DFT results

Q: What does HISS give for a Ga dangling bond (backed by three N) with Si in place of the Ga near the interface of SiO2 on the polar faces of GaN (0.6 Å inside GaN from interface 1, SiO2/GaN on the (0001) Ga face) (remark: one site in one model; a hybrid's energy for a metal is a doubtful reference; not checked against measurements)?
A: The passivation reaction energy (negative if exothermic) exchanging atoms with Si and α-Ga (Fermi level at mid-gap of GaN) is -0.24 eV.

Task: estimate the DFT-r2SCAN result for a Ga dangling bond (backed by two As and one O) with Si in place of the Ga near the interface of Al2O3 on cation-terminated In0.5Ga0.5As(001) (0.4 Å into the In0.5Ga0.5As from interface 1, the upper cation-terminated (001) face of In0.5Ga0.5As against Al2O3) (remark: one site in one model; the defect moves or rebonds away from this site; not checked against measurements).
Answer: passivation reaction energy (negative if exothermic) exchanging atoms with Si and α-Ga (Fermi level at mid-gap of In0.5Ga0.5As) 0.72 eV